First-principles data

Formula	Symmetry	System	Theory	Result
monoclinic Co2NiCu2	C2/m	+1% [010] uniaxial strain	DFT-PBEsol	density of states within about 0.2 eV of the Fermi energy 1.054 states/eV per atom; spin polarisation near the Fermi level -68.24 %; highest spin moment of any atom 1.552 Bohr magnetons; strain-induced change in total energy 0.867 meV/atom; longitudinal stress in uniaxial tension (+) or compression (−) 2.331 GPa
cubic MnIr2Ge	Fm-3m	lattice fixed to that of ZnIr2Ge	DFT-PBEsol	average nearest-neighbor distance 2.612 Å; average of the 8 shortest interatomic distances from the Mn site 2.612 Å